| compound | case | method | remark | result |
|---|---|---|---|---|
| Ti(0001) whose terrace holds 3.4 I atoms per nm² | etch step *TiI2 + *I → TiI3(g) (the Ti is an adatom, and takes I from the terrace), surface unit cell of 1.19 nm² | rev-vdW-DF2//r²SCAN+rVV10 | not checked against measurements; its electronic state is in doubt; r2SCAN+rVV10's magnetism here may be an artefact; the open-shell product is less sure | energy change of reaction through to fully separated products 5.91 eV; product desorption energy from the most stable adsorption geometry found 5.95 eV |
| reaction tmeda* → CH3N(CH2)CH2CH2N(CH3)CH3* + H* on Al-terminated NiAl(100) | tmeda: tetramethylethylenediamine | optB88-vdW//rev-vdW-DF2 | not checked against measurements | ΔrE for separately adsorbed species -0.74 eV |
| reaction MoH2Cp2* + H* → MoHCp2* + H2* on Mo(111) | - | rev-vdW-DF2 | this method puts whole depositions too far uphill; an adsorbate's ring lies on the surface, and has nearly left its metal | ΔrE for separately adsorbed species 0.94 eV |
| CH₃N(CH₂)CH₂* dissociating to CH₂NCH₂* + CH₃* on Al/Cu-terminated η2 CuAl(001) in the b < c < a axis convention | - | rev-vdW-DF2 | not checked against measurements | ΔrE for separately adsorbed species -0.29 eV |
| step cyclo[C(CH₃)(SiCl)CHCHCHCH]* → cyclo[C(CH₃)(Si)CHCHCHCH]* + Cl* on silicon-terminated HfSi(210) (axes b < c < a) | - | rev-vdW-DF2 | not checked against measurements | ΔrE for separately adsorbed species 0.07 eV |
| Si(100)(2×1)-F, one F atop each dimer atom | etch step F(g) → F (on its neighbour Si), with the surface's Si-Si parted (the first reaction of F• near the Si-Si back bond of (*Ge)(*Si)SiF2; once the site has reacted with 1 F2; Ge in place of one of the site's Si neighbours), surface unit cell of 1.18 nm² | HSE06-D3(BJ)//r²SCAN+rVV10 with a CCSD(T) cluster correction | not checked against measurements | E(product) − E(separated reactants) -2.89 eV |
| loss of one H atom from adsorbed CH₃O to the surface, forming HCHO* and H*, on Si-terminated Mo₅Si₃(110) | - | RPBE//rev-vdW-DF2 | not checked against measurements | ΔrE for separately adsorbed species 0.20 eV |
| α-cristobalite SiO₂(101) terminated by 4.9 non-geminal single silanol groups per nm² | reaction O-W(NtBu)2(NMe2)* + OH → O-W(NtBu)2(OH)* + NMe2 (ligand's substitution by a radical; following O-H* + W(NtBu)2(NMe2)2 → O-W(NtBu)2(NMe2)* + HNMe2; the grafted W is bonded to one O of the surface), surface cell area 1.63 nm² | r²SCAN+rVV10 | not checked against measurements | reaction energy after desorption of the gaseous product, relative to the separated reactants -1.07 eV; ΔE_rxn from the separated reactants to the separated products, at the most favourable site found -1.17 eV; reaction energy ΔE, separated reactants → adsorbed products (before desorption) -1.75 eV; energy cost of desorbing the gaseous product from the surface 0.68 eV |
| a-SrTiO₃ | reaction Ti-O + HCl → Ti-Cl + H-O of one molecule with one Ti-O bond, at one 1.78 Å bond picked for a low product, with the attacked Ti bonded to 4 O, and the leaving O to 1 Ti and 3 Sr at angles of 91°, 107° and 148° to the bond | PBE0-D3(BJ) on r²SCAN+rVV10 geometries | the same calculation in r2SCAN+rVV10 missed its lab check on reaction energies; a learned potential made the glass; other bonds change too; the search is unsure in glasses with a metal; the molecule falls apart with no barrier; the attacked bond doesn't fully break; includes a lasting rearrangement of the glass | reaction energy ΔE referenced to the isolated molecule and the bare glass, negative if favorable -1.62 eV |
| the reaction HCOOH* → CHOH* + O* on Ru(0001) precovered with 3.1 Me-amd per nm² | 1.59 nm² cell, Me-amd: N,N'-dimethylacetamidinate | optB88-vdW//rev-vdW-DF2 | not checked against measurements; an adsorbed state may be short-lived | ΔrE for separately adsorbed species -0.52 eV |
| decomposition of chemisorbed or physisorbed CH₃CCC to surface-bound CH₂CCC and H on Co/Si-terminated CoSi₂(110) | - | rev-vdW-DF2 | not checked against measurements | ΔrE for separately adsorbed species 0.34 eV |
| AlBrCl* → AlBr* + Cl* on the Al-terminated D0₂₃ ZrAl₃(110) surface | - | r²SCAN+rVV10//rev-vdW-DF2 | this method puts whole depositions too far uphill | ΔrE for separately adsorbed species 0.04 eV |
| the reaction Al(N(CH3)2)2(acac)* → Al(N(CH3)2)(acac)* + N(CH3)2* on Al/Ru-terminated RuAl(110) | acac: acetylacetonate | optB88-vdW//rev-vdW-DF2 | this method puts whole depositions too far uphill | ΔrE for separately adsorbed species 0.07 eV |
| decomposition of chemisorbed or physisorbed SiH₂Cl to surface-bound SiH₂ and Cl on Si/Ti-terminated Ti₅Si₃(0001) | - | optB88-vdW//rev-vdW-DF2 | not checked against measurements; the program warned about an electronic state | ΔrE for separately adsorbed species -1.06 eV |
| SnF4(001) | ligand transfer F* + BCl3 → Cl* + BFCl2, which hands Cl to a top Sn atom (originally bonded to 6 F; already with 1 Cl in place of as many F), 1.65 nm² cell | rev-vdW-DF2//r²SCAN+rVV10 | not checked against measurements; the product has a lower form | ΔEr from isolated reactants to desorbed products 0.59 eV; desorption energy of the gaseous reaction product 0.43 eV |
| hydroxylated alpha-Al₂O₃ (0001) surface with 15.3 bridging OH groups per square nanometre | reaction O-H* + Ga2Cl6 → O-Ga2Cl5* + HCl (first ligand exchange), surface cell area 1.37 nm² | ωB97M-V//r²SCAN+rVV10 | not checked against measurements; other bonds change too | reaction energy after desorption of the gaseous product, relative to the separated reactants -1.11 eV; reaction energy ΔE, separated reactants → adsorbed products (before desorption) -1.70 eV; energy cost of desorbing the gaseous product from the surface 0.59 eV |
| 5-fold site of α-AlF₃(011̄2) | ligand transfer F* + BCl3 → Cl* + BFCl2, which hands Cl to a top Al atom (originally bonded to 5 F; already with 1 Cl in place of as many F), surface unit cell of 1.92 nm² | ωB97M-V//r²SCAN+rVV10 | not checked against measurements; other bonds change too; the ligand ends on another atom | reaction energy from the most strongly bound state found to the separated products 1.16 eV |
| BSG dielectric containing four boron atoms per 15 silicon atoms (represented by Si₃₀B₈O₇₂) | reaction B-O + HCl → B-Cl + H-O of one molecule with one B-O bond, one typical scissile bond of 1.36 Å, first coordination shell of the attacked B: 3 O, of the leaving O: 1 B and 1 Si subtending 143° | r²SCAN+rVV10 | this method missed its lab check on reaction energies; the glass is a bond-switching model | reaction energy ΔE referenced to the isolated molecule and the bare glass, negative if favorable 0.60 eV |
| Ge(100)-(2×1), with one H on each dimer atom | reaction Ge-H* + AlCl3 → Ge-AlCl2* + HCl (ligand exchange on a hydrogen-ended surface), 1.28 nm² cell | r²SCAN+rVV10 | not checked against measurements; other bonds change too | reaction energy after desorption of the gaseous product, relative to the separated reactants 0.77 eV; reaction energy ΔE, separated reactants → adsorbed products (before desorption) 0.14 eV; energy cost of desorbing the gaseous product from the surface 0.63 eV |
| the reaction Al(acac)Cl* → AlCl* + acac* on Al/Cu-terminated θ-CuAl2(101) | acac: acetylacetonate | r²SCAN+rVV10//rev-vdW-DF2 | this method puts whole depositions too far uphill | ΔrE for separately adsorbed species 0.79 eV |
| SiH₃CH₂CHCH₂(ads) → CH₂CHCH₂(ads) + SiH₃(ads) on NiSi(010) (Ni–Si termination, axis order b < a < c) | - | optB88-vdW//rev-vdW-DF2 | not checked against measurements; a pose with a barely broken bond is lower | ΔrE for separately adsorbed species 0.32 eV |
| amorphous Si₂N₂O with 1.7 × 10¹⁴ NH₂/cm², 3.4 × 10¹⁴ OH/cm² and 3.4 × 10¹⁴ NH/cm² | etch step (*O)Si(OH)3 + H2O(g) → *OH + Si(OH)4(g) (H2O breaking the last Si-O back bond; once the site has reacted with 2 H2O), Si site with initial Si-O bond lengths of 1.62, 1.62, 1.63 and 1.63 Å, cleavage of the 1.62 Å bond, 1.18 nm² surface cell | r²SCAN+rVV10 | not checked against measurements; its edge-sharing tetrahedra may be unusually reactive; one patch of a glass that a learned potential made; one site of one small amorphous model; the surface is metastable, as it has a lower form | relative energy of the separated products (separated reactants = 0) 0.89 eV; energy of the adsorbed products relative to the separated reactants -0.21 eV; energy required to desorb the volatile reaction product 1.10 eV |
| bare anatase TiO₂(001) | etch step *Ti + *OH + HBr(g) → *Ti-Br + H2O(g) (HBr turning OH into H2O; once the site has reacted with 1 HBr), surface unit cell of 1.28 nm² | r²SCAN+rVV10 | not checked against measurements; other bonds change too; the surface is metastable, as it has a lower form | ΔE (separated reactants → separated products, best site) -0.24 eV |
| the reaction Ni(iPr-amd)* + H* → Ni* + HiPr-amd* on Al-terminated Ni2Al3(10-11) | HiPr-amd: N,N'-diisopropylacetamidine, iPr-amd: N,N'-diisopropylacetamidinate | RPBE//rev-vdW-DF2 | this method puts whole depositions too far uphill | ΔrE for separately adsorbed species 0.58 eV |